Calculated properties

[MS-PBEl] YRhZn intermetallic in P-62m, (10-10) face, 18.3 Å thin film (remark: doubtful: it includes the strain energy of another functional's geometry): E_surf = 1.41 J/m²
[mBEEF] V3Mo3Sn2 intermetallic in R32, neutral Mo-on-Sn antisite, 32-atom supercell, elemental reference states (remark: doubtful: it includes the strain energy of another functional's geometry): formation energy = 0.69 eV
[r2SCAN] V2ZnN (vanadium zinc nitride) in R-3m, (11-20) face, 8.6 Å thin film: mean density of states in a window of roughly ±0.2 eV centred on EF = 0.663 states/eV per atom
[r²SCAN+D3(BJ)] Mg2Zn5O7 (magnesium zinc oxide) in Imm2, Zn-site Hg (site 1 of 3), 1 in every 10 substituted: energy of substitution = 3.03 eV
[rev-vdW-DF2] arsenious sulfide in C2/m: ΔEf = -0.22 eV/atom; vs expt.: As2S3 (amorphous): formation enthalpy -0.139 eV/atom (298.15 K)
[HSE06] Zr2ZnAl in I4/mmm, (100) surface, 10.7 Å film: mean density of states in a window of roughly ±0.2 eV centred on EF = 0.716 states/eV per atom
[rVV10] CdPbSTe in Pmm2, neutral Cd-on-Te antisite (next to 2 Cd and 4 Pb), 32-atom supercell, elemental reference states: formation energy = 0.96 eV
[HSE06] CoAgAl intermetallic in I4mm (remark: doubtful: it includes the strain energy of another functional's geometry): ΔEf = 0.11 eV/atom
[PET-OMat-S (machine-learned potential)] AgIn4AlTe8 (silver indium aluminum telluride) in P-42m: K0 = 20 GPa
[HSE06] HfNb2Ga2 intermetallic in P4/mbm, (100) face, 17.5 Å thin film: theoretical band-gap energy = 0.00 eV
[MACE-MPA-0 (machine-learned potential)] Ta4Rh5In in P4/mmm: shear modulus (VRH average) = 68.24 GPa, VRH-averaged elastic modulus E = 183.7 GPa, C11 = 331.3 GPa, C12 = 126.6 GPa, C13 = 145.2 GPa, C33 = 289.9 GPa
[PET-MAD-S 1.6 (machine-learned potential)] Pb2Sn2SeTe3 in C2/m: atomic volume = 32.5 A^3/atom
[r2SCAN] Fr2NaRhF6 in Fm-3m, Ca substituting for Na, 1 in 4: lattice constant a = 8.864 Å, mean distance between the dopant and its 6 nearest neighbours = 2.296 Å, volume change per atom = 0.021 %
[HISS] Ti3Ga in Pmmn, (100) surface, 4.6 Å film: workfunction = 4.56 eV
[r2SCAN] TaMnB4 in P6/mmm, neutral B-on-Mn antisite, 48-atom cell (remark: doubtful): net spin magnetisation per cell = 0.944 μB
[MACE-MPA-0 (machine-learned potential)] Cu2ZrSTe2 in C2/m: atomic volume = 23.8 A^3/atom
[LDA] Mo2Ni intermetallic in I4/mcm, (101) face, 3.7 Å thin film (remark: doubtful: it includes the strain energy of another functional's geometry): E_surf = 3.01 J/m²
[r²SCAN+D3(BJ)-ATM] Sc4CSn2 in I4/mmm, (001) surface, 7.4 Å film: E_surf = 0.80 J/m²
[r2SCAN] MgPb3Sn2Se6 (magnesium lead tin selenide) in P3m1, neutral Sn vacancy (site 1 of 2), 36-atom host supercell: mean radial displacement of the defect's first coordination shell (positive outward) = 0.077 Å, largest displacement of a host atom = 0.144 Å
[HSE06] Pd2CuIn intermetallic in I4/mmm, (100) face, 4.1 Å thin film (remark: doubtful): mean density of states in a window of roughly ±0.2 eV centred on EF = 0.231 states/eV per atom
[HSE06] RhCoPt2 in R-3m (remark: doubtful: the cells may be in different spin or electronic states, so their differences needn't come from the stated change): net magnetic moment μ = 0.68 Bohr magnetons per atom
[PBEsol] A15 SnTa3, Ta-site La, 1 in every 24 substituted: energy of substitution = 2.09 eV
[r²SCAN+SOC] CaTl2Br4 (calcium thallium bromide) in C2/m (remark: doubtful: it includes the strain energy of another functional's geometry): ΔEf = -1.60 eV/atom
[EV93] V8Co intermetallic in I4/mmm: mean density of states in a window of roughly ±0.4 eV centred on EF = 1.220 states/eV per atom